Calculated properties

wurtzite aluminum nitride (space group P63mc), (Y_Al + V_Al) complex, charge 0, spin 3/2, about Cs symmetry, nucleus: N with 2 Al at 1.82 Å and 1 Y at 2.16 Å, 3.29 Å from the atom with the most spin; DD-PBE0 on HSE06 geometries; isotropic part of the nitrogen-14 hyperfine tensor 7.79 MHz; ¹⁴N anisotropic hyperfine constant b (A∥ = a + 2b) 11.6 MHz; ¹⁴N quadrupole coupling constant e²qQ/h 6.22 MHz; ∫(ρ↑ − ρ↓) dV over the atom's Voronoi cell 0.784 electrons
α-cristobalite SiO2(101) surface with 4.9 single silanol groups per nm², O atom (in C3H11AlNO3; bonded to 2 O) of the adsorbed product of the step O-AlH2(NMe3)* + O3 → O-AlH(NMe3)(OOOH)* (earlier: AlH3(NMe3) binds at O-H and loses H as H2), adsorbed at a surface density of 0.61 × 10¹⁴ per cm²; r2SCAN ΔSCF on r2SCAN+rVV10 geometries (remark: its lab check passed, but had no case like this; the product may have lower forms; less sure, as electrons probably drifted into a level that the hole pulls down); O 1s binding energy (referenced to the vacuum level of the adsorbate-free surface, calibrated to one measured line) 541.65 eV; ΔE_B(O 1s) relative to the substrate line 3.67 eV; screening component of the substrate-referenced oxygen 1s binding-energy shift -0.10 eV
the reaction H2* → 2 H* on Rh(111) precovered with 4.0 CHC per nm², 1.01 nm² cell; harmonic transition-state theory on optB88-vdW//rev-vdW-DF2 (remark: the same calculation in rev-vdW-DF2 missed its lab check on clean surfaces' barriers; the surface itself rearranges; an adsorbed state may be short-lived); base-10 logarithm of the forward reaction rate constant in s⁻¹ at 200 °C 13.0; base-10 logarithm of the forward reaction rate constant in s⁻¹ at 300 °C 13.1; base-10 logarithm of the forward reaction rate constant in s⁻¹ at 400 °C 13.1
Ca2Pt2Cd (space group Immm), single-crystalline, specularity parameter p = 0, average over crystal orientations; r2SCAN + a Boltzmann size-effect model (remark: not checked against measurements; its bulk resistivity comes from a calculation that missed its lab check); resistivity at 295 K for a film thickness of 5 nm 26.3 μΩ·cm; resistivity at 295 K for a film thickness of 10 nm 19.0 μΩ·cm; resistivity at 295 K for a film thickness of 20 nm 14.9 μΩ·cm; resistivity at 295 K for a film thickness of 50 nm 12.5 μΩ·cm
a single W adatom on two layers of pseudomorphic Cu on W(110); r2SCAN+rVV10 (remark: the adatom is metastable, as it's lower once it enters or rearranges the surface; the adatom is partly embedded, or the surface buckles under it; functionals disagree on its spin; the added element's arrangement is assumed); nearest-neighbour distance to Cu at the preferred adsorption site 2.44 Å; adatom height at the lowest-energy site, relative to the outermost atom of the clean surface 0.17 Å; atoms-in-molecules (AIM) charge at the lowest-energy site 0.44 e; size of the adatom's Hirshfeld spin moment at its lowest-energy binding site 1.39 μB
SiO2 on 4H-SiC(0001) and (000-1), Si atom (bonded to 3 O at 1.61 to 1.66 Å and 1 Si at 2.41 Å; 1.3 Å from the defect's centre; 3.6 Å into the amorphous SiO2 from the interface at the Si face (0001) of 4H-SiC) at an O vacancy (charge +2; 2.7 Å into the amorphous SiO2 from the interface at the Si face (0001) of 4H-SiC) in a stack; PBEsol ΔSCF on HSE06 geometries (remark: atoms' shifts narrowly missed their lab check; one small model of the interface; the frozen core made Si's shifts 12% too large in test molecules; includes this model's interface dipole; not converged with the cell's size); Si 2p binding energy shift with respect to the average in the interior of defect-free 4H-SiC 1.76 eV; Si 2p core-level shift in the initial-state approximation, relative to the average for atoms inside the 4H-SiC in the absence of the defect 0.67 eV
zircon-type hafnium silicate, (F_O + N_O) complex, charge 0, atom: F with 1 Si at 1.72 Å and 2 Hf at 2.20 to 2.60 Å, part of the defect; r2SCAN ΔSCF (remark: such values missed their lab check, which had only other elements); ΔE_B(F 1s) relative to F_O (q = +1) -0.94 eV; initial-state contribution to the F 1s core-level shift relative to substitutional F on the O site in charge state +1 -0.82 eV; final-state contribution to the F 1s core-level shift relative to F on the O site in charge state +1 -0.12 eV
polar orthorhombic (Pca21) Hf0.5Zr0.5O2 with Zn on 3.12% of the cation sites and W on 3.12% of the cation sites, stress-free, one quasi-random Hf15Zr15ZnWO64 cell, uniform polarization reversal with oxygen crossing the cation planes, through Pbcm; DFT (LDA) (remark: the same calculation in r2SCAN+rVV10 missed its lab check; real films switch at far lower fields); theoretical intrinsic coercivity from the steepest slope of the polarization-reversal path, forward 16.1 MV/cm; intrinsic coercive field from max. dE/dP along the path, backward switching 16.0 MV/cm
a-In–Ga–Zn–O with cation ratio In:Ga:Zn = 1:4:1, O atom (bonded to 1 In, 1 Ga and 1 Zn; 3.36 Å from the defect) at interstitial H (charge +1; as a hydroxyl; nearest metals Ga at 2.3 Å, In at 2.8 Å, Ga at 3.0 Å, Zn at 3.1 Å and Ga at 3.2 Å); DFT (r2SCAN) (remark: not checked against measurements; a learned potential made the glass; includes a lasting rearrangement of the glass; without the cell's charged background, about 0.2 eV higher per unit of positive charge; with the core hole its sign may differ); initial-state O 1s core-level binding energy shift relative to the O average in the defect-free film -0.57 eV; initial-state ΔBE(O 1s) vs. the same atom without the defect -0.01 eV
AlI3 adsorbed on the Al/Co-terminated (110) surface of CoAl precovered with Al at 14.3 nm⁻², slab cell with a surface area of 0.91 nm²; rev-vdW-DF2; q_Bader(ads) -1.20 e; ΔWF on adsorption 0.39 eV; highest adsorbate normal-mode frequency (harmonic approximation) 230 1/cm
HI adsorbate on Al-terminated Al3Ta(110) bearing 6.5 I atoms nm⁻², slab cell with a surface area of 1.4 nm²; r2SCAN+rVV10//rev-vdW-DF2 (remark: the same calculation in rev-vdW-DF2 missed its lab check on clean surfaces; the layer has a lower arrangement that the search missed); binding energy to the surface (negative if bound) -0.28 eV
the reaction Co(iPr-amd)2* → Co(CH3CH(CH3)NC(CH3)NC(CH3)CH3)(iPr-amd)* + H* on Co/Si-terminated CoSi(100) precovered with 1.9 N(CH3)2 per nm², 1.56 nm² cell, iPr-amd: N,N'-diisopropylacetamidinate; harmonic transition-state theory on optB88-vdW//rev-vdW-DF2 (remark: the same calculation in rev-vdW-DF2 missed its lab check on clean surfaces' barriers; the barrier may be far too high, as the path may not begin at the reactant's lowest pose; may be too fast, as any rise to the separated fragments isn't counted); log10 of the probability of reaction per impinging gas molecule at 300 °C, provided the layer does not block it -3.3
gaseous HNEtMe, name: ethylmethylamine; G0W0@ωB97X-D3(BJ)//ωB97X-D3(BJ); ionization energy of occupied level 1, counted from the highest, degenerate levels grouped 9.0 eV; ionization energy of occupied level 2, counted from the highest, degenerate levels grouped 12.6 eV; ionization energy of occupied level 3, counted from the highest, degenerate levels grouped 12.6 eV; ionization energy of occupied level 4, counted from the highest, degenerate levels grouped 13.0 eV; ionization energy of occupied level 5, counted from the highest, degenerate levels grouped 13.7 eV; ionization energy of occupied level 6, counted from the highest, degenerate levels grouped 14.6 eV
fluorinated anatase TiO2(101), with 10.3 F per nm², ligand transfer F* + AlCl(CH3)2 → CH3* + AlFCl(CH3), which hands CH3 to a top Ti atom (originally bonded to 4 O and 2 F), 1.16 nm² cell; rev-vdW-DF2//r2SCAN+rVV10 (remark: not checked against measurements; its electronic state is in doubt; the path was followed in a higher electronic state); E_ads of the reactant prior to reaction (more negative = stronger binding) -0.69 eV
amorphous indium gallium oxide with an atomic In:Ga ratio of 1:5, O atom (bonded to 1 In and 2 Ga; 2.94 Å from the defect) at an O vacancy holding one H (charge -1; as H on metal; the missing O was bonded to 1 In and 2 Ga; nearest metals Ga at 1.6 Å, In at 1.7 Å, Ga at 2.2 Å, Ga at 3.3 Å and In at 3.4 Å); HSE06 on r2SCAN geometries (remark: such values missed their lab check; a learned potential made the glass; metals trap two of the electrons, and in HSE06 such forms are almost never as stable as charge +1; includes a lasting rearrangement of the glass); ¹⁷O quadrupole coupling constant (C_Q) 4.87 MHz
amorphous HfO2 with 6.7 F per nm², etch step *HfF4 + HF(g) → *HfF4-F + H (on 1 O), where F is shared with Hf (HF splitting its H-F bond), at a site where one Hf atom starts bonded to O at 1.96, O at 2.03, O at 2.03, F at 2.16, F at 2.18, F at 2.25, F at 2.43 Å, 1.19 nm² cell; ωB97M-V//r2SCAN+rVV10 (remark: not checked against measurements; one patch of a glass that a learned potential made; one site of one small amorphous model; the surface is metastable, as it has a lower form); E_ads of the reactant prior to reaction (more negative = stronger binding) -1.03 eV
a-In–Ga–Zn–O with cation ratio In:Ga:Zn = 2:1:2, O atom (neighbours Zn at 1.91 Å (which has 4 O), Ga at 1.94 Å (5 O), Ga at 1.97 Å (5 O), Zn at 2.25 Å (5 O)), no defects, quench #6; r2SCAN ΔSCF (remark: not checked against measurements; a learned potential made the glass); O 1s core-level binding energy shift relative to the O average in the defect-free film -0.26 eV
Ta5N6 (space group P63/mcm), Ga on Ta's site, the lowest of the inequivalent sites; PBEsol on r2SCAN geometries (remark: not checked against measurements); heat of solution of gallium (references: bulk Ga and bulk Ta) 2.15 eV
association complex formed by WH3(O)F and BH3 in the gas phase before they exchange ligands to yield WH4(O) and BH2F, spin singlet; ωB97M-V//ωB97X-D3(BJ) (ωB97X-V for some structures) (remark: not checked against measurements); relative enthalpy ΔH at 298 K (isolated reactants taken as zero) -115.7 kJ mol⁻¹
bare (100) face of TiN, C atom (bonded to O and Ru, and to Ti of the surface; one of 2 alike) of intact adsorbed RuCpEt(CO)2, adsorbed at a surface density of 0.86 × 10¹⁴ per cm²; RPBE ΔSCF on r2SCAN+rVV10 geometries (remark: not checked against measurements); core-level C 1s binding-energy shift (relative to C bonded to O and Ru in gaseous RuCpEt(CO)2, after adding the adsorbate-free surface's work function) -4.46 eV
gaseous P(SiMe3)Cl2, name: dichloro(trimethylsilyl)phosphine; binary-encounter-Bethe (BEB) theory on G0W0 levels//ωB97X-D3(BJ) (remark: not checked against measurements); 70 eV total electron ionisation (EI) cross-section 23.7 Å²; 100 eV total electron ionisation (EI) cross-section 22.5 Å²; 200 eV total electron ionisation (EI) cross-section 17.1 Å²; 500 eV total electron ionisation (EI) cross-section 9.72 Å²; 1000 eV total electron ionisation (EI) cross-section 5.80 Å²
amorphous Ga-Zn oxide (Ga:Zn = 5:1), O atom (bonded to 2 Ga and 1 Zn; to 3 Ga and 1 Zn without the defect; 2.38 Å from the defect) at an O vacancy (charge +2; the missing O was bonded to 3 Ga; nearest metals Ga at 2.2 Å, Ga at 2.4 Å, Ga at 2.5 Å, Ga at 2.5 Å and Ga at 2.8 Å); LAK on r2SCAN geometries (remark: such values missed their lab check; a learned potential made the glass; includes a lasting rearrangement of the glass; the sign means little, as η is near 1); ¹⁷O quadrupole coupling constant (C_Q) -4.64 MHz
amorphous gallium zinc oxide with an atomic Ga:Zn ratio of 1:1, Ga atom (bonded to 4 O at 1.83 to 1.90 Å), no defects, quench #5; HSE06 on r2SCAN geometries (remark: such values missed their lab check; a learned potential made the glass); ⁷¹Ga NMR quadrupolar coupling parameter C_Q -8.3 MHz
zirconium disilicide (space group Cmcm), vanadium-for-Zr substitution; RPBE on r2SCAN geometries (remark: not checked against measurements); heat of solution of vanadium (references: bulk V and bulk Zr) 1.81 eV
hydroxylated wurtzite ZnO(0001), with 5.6 bridging OH per nm², surface Zn atom (bonded to 3 O, and to O of the adsorbate; 1.4 Å below the adsorbate-free surface's top heavy atom; one of 2 alike) beside intact adsorbed Mo(CO)6, coverage 0.92 per nm²; r2SCAN ΔSCF on r2SCAN+rVV10 geometries (remark: its lab check passed, but had no case like this; the slab has an unscreened polarization field; the slab's own field lowers the top's lines by roughly 0.2 eV against the substrate's; a bond of the surface opens); ΔE_B(Zn 2p3/2) relative to the substrate line 0.22 eV; initial-state term of ΔE_B(Zn 2p3/2) relative to the substrate line 0.18 eV
a-In–Ga–Zn–O with cation ratio In:Ga:Zn = 2:1:3, metal atom (of those within 4 Å) whose 1s level changes most at an O vacancy (charge +2); LAK ΔSCF on r2SCAN geometries (remark: not checked against measurements; a learned potential made the glass; some sites include a lasting rearrangement of the glass); 1σ of the In 3d CLS (N = 13 sites with In as that atom) 0.35 eV; 1σ of the Zn 2p CLS (N = 17 sites with Zn as that atom) 0.44 eV
a-ZrF4, ligand transfer F* + Hhfac → hfac* + HF, which hands hfac to a top Zr atom (originally bonded to 6 F), 1.39 nm² slab cell; HSE06-D3(BJ)//r2SCAN+rVV10 (remark: not checked against measurements; one site of one small amorphous model); E_ads of the reactant prior to reaction (more negative = stronger binding) -1.00 eV; energy change from the separated reactants to the products as adsorbed, desorption not included -0.44 eV; ΔE_r between separated reactants and separated products, surface in its lowest-lying structure found -0.26 eV
S substituting for Ni at the coincidence interface of NiAl(110) with N-terminated wurtzite AlN(000-1), substituting for Ni 1.0 Å from the interface plane, one solute atom per 0.93 nm², matched at 8:11 surface cells, rotated by 12.4°, AlN strained by 3.7% and -2.7%; DFT (r2SCAN) (remark: not checked against measurements; an idealized interface, with no sites tried inside the AlN); segregation energy relative to a substitutional site in bulk NiAl (negative = favorable segregation) -2.29 eV
gas-phase TS for protolytic formation of SiHI2N(CH3)2 from SiH2IN(CH3)2 and HI with release of H2, on the singlet surface; ωB97X-D3(BJ); imaginary frequency ν‡ (absolute value) 516 1/cm; r(Si–H) for the extra bond linking the two reactants 1.85 Å; Mayer bond order of the additional Si–H bond between the two reactants 0.21; total Hirshfeld charge of the reactant 1 fragment 0.26 e
V_O near the Al2O3/InAs(001) interface (In-terminated InAs), 4.5 Å into the amorphous Al2O3 from interface 2, the lower cation-terminated (001) face of InAs against Al2O3, at a site bonded to 3 Al, Fermi level at the VBM of InAs, against O2 molecules; hybrid DFT (HSE06) (remark: one site in one model; not checked against measurements); formation energy of the defect with charge q = +1 5.52 eV; formation energy of the defect with charge q = 0 5.88 eV
titanium diboride (space group P6/mmm), crystallizing in an AlB2-type lattice; DFT (r2SCAN); Bader charge of B at the site neighbouring 3 B -0.76 e; net Bader charge of Ti on the site with 12 B nearest neighbors 1.52 e
diffusion of the pair of substitutional W and a vacancy on Al sites in bulk θ-CuAl2; DFT (r2SCAN) (remark: not checked against measurements); migration activation energy 1.31 eV